First-principles data

1. Co3Ga6Al18F (space group P-6), no spin: DFT (r2SCAN) ρ_calc 4.17 g/cm^3, E_coh per atom 3.65 eV atom⁻¹, DOS(E_F) 0.369 per eV per atom
2. InS₃Sc (space group Cmc2₁, No. 36): DFT (r2SCAN) ΔE_f -1.44 eV atom⁻¹
3. huebnerite manganese tungstate: hybrid DFT (HSE06) calculated bandgap energy 3.17 eV
4. HgNi₂Y₆ (space group Immm, No. 71): DFT (r2SCAN) atomic volume 25.2 Å³/atom
5. Br₆H₈N₂Te (space group Fm3̄m, No. 225): HSE06+D3 calculated smallest valence-to-conduction band separation at the same k-point 2.71 eV, calculated band gap in the presence of spin-orbit coupling 2.25 eV, ρ_calc 3.61 g/cm^3, formation energy with respect to competing phases -6 meV/atom
6. InIr2O6 (space group P21/m), interstitial Fe: DFT (r2SCAN) lattice volume expansion due to a single iron interstitial 9.5 Å^3, difference in total cell magnetic moment (with minus without one interstitial Fe atom) 5.58 μB
7. Ba₂CoMoO₆ (space group Fm3̄m, No. 225): r²SCAN+U ΔE_f -2.50 eV atom⁻¹
8. O₅Sr₂Zn₃ (space group Immm, No. 71): HSEsol atomic volume 12.6 Å³/atom
9. PtSi₂Zr₂ (space group C2/m, No. 12): DFT (r2SCAN) ρ_calc 8.42 g/cm^3, formation energy with respect to competing phases 40 meV/atom, E_coh per atom 6.36 eV atom⁻¹, DOS(E_F) 0.48 per eV per atom
10. Pd2AgAl (space group Fm-3m), (331) surface: DFT (r2SCAN) work function Φ 4.42 eV
11. Hf3Ni2Si3 (space group Cmcm), neutral Hf vacancy, Hf-rich: DFT (r2SCAN) energy of formation 4.01 eV
12. Sc6Se2S (space group P21/c): DFT (r2SCAN) atomic volume 20.9 Å³/atom
13. O₃PaRb (space group Pm3̄m, No. 221): DFT (r2SCAN) atomic volume 16.8 Å³/atom
14. GaIrMg₂ (space group Fm3̄m, No. 225), Va_Mg⁰ center: DFT (r2SCAN) change in total supercell magnetisation on introducing a vacancy 0.00 μB
15. GePtY₂(201̄) slab (space group P2₁/m, No. 11): DFT (r2SCAN) work function Φ 3.32 eV
16. Cs₂SnF₆ (cesium hexafluorostannate) (space group P3̄m1, No. 164): derived from HSE06, and from the study of doping limits (r²SCAN, against HSE06's band edges) energy difference between the n-type and p-type doping limits 6.69 eV